DFT results

We ran r2SCAN+rVV10//rev-vdW-DF2 on the elementary step SiFCH3* + * → CH3* + SiF* on Si-terminated Mo3Si(110) (remark: the same calculation in rev-vdW-DF2 missed its lab check) and found that its transition-state energy relative to the adsorbed reactant is 1.05 eV.
We ran optB88-vdW//rev-vdW-DF2 on SiBr2Cl* → SiBr2* + Cl* on the Si-terminated (10-11) surface of hexagonal MoSi2 (remark: the same calculation in rev-vdW-DF2 missed its lab check; the surface itself rearranges) and found that its transition-state energy relative to the adsorbed reactant is 0.33 eV.
We ran RPBE//rev-vdW-DF2 on IrF* → Ir* + F* on B-precovered Ir(211) (16.4 B/nm²) (A = 1.09 nm²) (remark: the saddle has no imaginary mode on a rigid slab; the surface itself rearranges) and found that its transition-state energy relative to the adsorbed reactant is 0.74 eV and its ETS(covered) − ETS(clean), both relative to the gas phase is -0.77 eV.
When the reaction cyclo[CCHCHCHCH]* → cyclo[CCCHCHCH]* + H* on Al-terminated RuAl(100) is calculated with optB88-vdW//rev-vdW-DF2 (remark: the same calculation in rev-vdW-DF2 missed its lab check), the transition-state energy relative to the adsorbed reactant is 1.69 eV.
We ran rev-vdW-DF2 on the elementary step SiHF2* → SiF2* + H* on the Si-terminated (011) surface of IrSi (axes b < a < c) (remark: this method missed its lab check; the barrier may be far too high, as the path may not begin at the reactant's lowest pose) and found that its transition-state energy relative to the adsorbed reactant is 0.45 eV.
We ran RPBE//rev-vdW-DF2 on the reaction Al(C2H5)2(Cp)* → Al(C2H5)(Cp)* + C2H5* on Al/Ir-terminated IrAl(110) and found that its transition-state energy relative to the adsorbed reactant is 0.43 eV and its apparent activation energy relative to the gas-phase reactant is -0.74 eV.
When the reaction Ti(CH3CH(CH2)O)(CH3CH(CH3)O)* → Ti(CH3CH(CH3)O)* + CH3CH(CH2)O* on Si/Ti-terminated C54-TiSi2(131) (axes a < b < c) is calculated with rev-vdW-DF2 (remark: this method missed its lab check; the barrier may be too low, as DFT didn't follow the whole path), the transition-state energy relative to the adsorbed reactant is 1.61 eV.
We ran rev-vdW-DF2 on surface decomposition of CH3CCH* to CH3CC* + H* on the Si termination of NiSi2(111) (remark: this method missed its lab check) and found that its transition-state energy relative to the adsorbed reactant is 1.43 eV and its apparent activation energy relative to the gas-phase reactant is -0.37 eV.